DFT results

When Bi31 Ni1 O32 Se16(101) surface in P4mm, tetragonal is calculated with r2SCAN, the specific surface energy is 0.5 J/m².

When As1 B1 Si2 in I-42d, tetragonal is calculated with r2SCAN+rVV10, the mass per unit volume is 3.65 g/cc, the formation energy ΔEcp relative to the most competing phases is 8 meV atom⁻¹ and the cohesive energy per atom is 4.85 eV atom⁻¹.

We ran PBEsol on In1 N2 Zr3 in P6_3/mmc, hexagonal and found that its mass per unit volume is 7.56 g/cc, its formation energy ΔEcp relative to the most competing phases is 28 meV atom⁻¹ and its total density of states (TDOS) at EF is 0.55 per eV per atom.

We ran r2SCAN+rVV10 on Al2 Se4 Te1 in I4/m, tetragonal and found that its cell volume per atom is 26 A^3/atom.

When rhombohedral AlF3 is calculated with r2SCAN+rVV10, the formation energy per atom is -3.9 eV atom⁻¹. In the lab, it shows a formation enthalpy of -1504 kJ/mol (298 K).

When the (130) surface of Zr3BN in Cmcm is calculated with r2SCAN, the specific surface energy is 1.9 J/m².

When C1 Pb1 Zr3 in Cmcm, orthorhombic is calculated with r2SCAN+rVV10, the net magnetization is 0.0 μB per atom.

When Ga3 N3 O1 Zn1(010) surface in P1, triclinic is calculated with r2SCAN+rVV10, the specific surface energy is 1.6 J/m².